Calculated properties

Q: What does optB86b-vdW give for Ti4N (No. 65) (remark: doubtful: it includes the strain energy of another functional's geometry)?
A: The enthalpy of formation is -0.84 eV atom⁻¹.

Q: What does optB86b-vdW give for RuCo6 (No. 166) (remark: doubtful: it includes the strain energy of another functional's geometry)?
A: The enthalpy of formation is 0.11 eV atom⁻¹.

Task: estimate the r2SCAN result for Cs5CuSb2 (No. 166).
Answer: enthalpy of formation -0.49 eV atom⁻¹

Q: What does SCAN+rVV10 give for Y4RhAl (No. 216) (remark: doubtful: it includes the strain energy of another functional's geometry)?
A: The enthalpy of formation is -0.59 eV atom⁻¹.

Task: estimate the rev-vdW-DF2 result for ScCl3 (No. 148).
Answer: enthalpy of formation -2.33 eV atom⁻¹
As measured, it has a formation enthalpy of -925.1 kJ/mol (298 K).

Task: estimate the WC result for Pt2Pd4In (No. 12) (remark: doubtful: it includes the strain energy of another functional's geometry).
Answer: enthalpy of formation -0.26 eV atom⁻¹

Task: estimate the optB88-vdW result for a nanosheet of LaHCl2 (No. 160) (layer number N = 1) (remark: doubtful: it includes the strain energy of another functional's geometry).
Answer: enthalpy of formation -2.05 eV atom⁻¹

Q: What does r2SCAN give for TiTaCo2 (No. 123)?
A: The enthalpy of formation is -0.18 eV atom⁻¹.

Task: estimate the PET-OMat-S (machine-learned potential) result for ordered ZrPtS3Te0.5Se0.5 (No. 8) (remark: doubtful: it includes the strain energy of another functional's geometry).
Answer: enthalpy of formation -0.94 eV atom⁻¹

Q: What does HSE06 give for TiCoNi2Si2 (No. 11) (remark: doubtful: it includes the strain energy of another functional's geometry)?
A: The enthalpy of formation is -0.56 eV atom⁻¹.

Task: estimate the r2SCAN result for ZrRh3Zn2 (No. 164).
Answer: enthalpy of formation -0.72 eV atom⁻¹

Q: What does PBEsol give for HgGeS (No. 156)?
A: The enthalpy of formation is -0.13 eV atom⁻¹.

Q: What does BEEF-vdW give for Zr2TiGa2 (No. 127) (remark: doubtful: it includes the strain energy of another functional's geometry)?
A: The enthalpy of formation is -0.48 eV atom⁻¹.

Task: estimate the SevenNet-l3i5+D3(BJ) (machine-learned potential) result for a nanosheet of GaSF (No. 156) (layer number N = 1).
Answer: enthalpy of formation -1.43 eV atom⁻¹

Task: estimate the mBEEF result for Ta3Al2C (P4132).
Answer: enthalpy of formation -0.47 eV atom⁻¹

Task: estimate the r2SCAN result for Au6AgIn3 (No. 11).
Answer: enthalpy of formation -0.17 eV atom⁻¹